- Sr6Rh5O15 (No. 155): r²SCAN minimum Rh–O interatomic distance 1.99 Å, minimum Sr–O interatomic distance 2.46 Å
- CaSi2B2O8 (Pnma): r²SCAN minimum B–O interatomic distance 1.45 Å, minimum Si–O interatomic distance 1.62 Å, minimum Ca–O interatomic distance 2.39 Å
- BaYCuS3 (No. 63): r²SCAN minimum Cu–S interatomic distance 2.33 Å, minimum Y–S interatomic distance 2.71 Å, minimum Ba–S interatomic distance 3.14 Å
- BaPdSi3 (No. 107): r²SCAN minimum Pd–Si interatomic distance 2.47 Å, shortest Si–Si distance 2.58 Å, minimum Ba–Si interatomic distance 3.33 Å
- BaCaNi (C2/m): r2SCAN+rVV10 shortest Ni–Ni distance 2.33 Å, minimum Ca–Ni interatomic distance 2.86 Å, minimum Ba–Ni interatomic distance 3.11 Å
- AgCuInGaSe4 (No. 82): r2SCAN+rVV10 minimum Cu–Se interatomic distance 2.41 Å, minimum Ga–Se interatomic distance 2.42 Å, minimum In–Se interatomic distance 2.61 Å, minimum Ag–Se interatomic distance 2.62 Å
- Mg3V2O8 (Cmce): r²SCAN minimum V–O interatomic distance 1.69 Å, minimum Mg–O interatomic distance 2.02 Å
- CaCo (No. 166): r2SCAN+rVV10 shortest Co–Co distance 2.23 Å, minimum Ca–Co interatomic distance 3.01 Å
- UCr6P4 (No. 187): r²SCAN minimum Cr–P interatomic distance 2.38 Å, minimum U–P interatomic distance 2.88 Å
- Ti2OF5 (No. 139): r²SCAN minimum Ti–O interatomic distance 1.79 Å, minimum Ti–F interatomic distance 1.95 Å
- Cu2PS5 (No. 1): r2SCAN+rVV10 minimum P–S interatomic distance 1.99 Å, shortest S–S distance 2.07 Å, minimum Cu–S interatomic distance 2.25 Å
- Li15Nb16O48 (No. 146): r²SCAN minimum Nb–O interatomic distance 1.86 Å, minimum Li–O interatomic distance 2.02 Å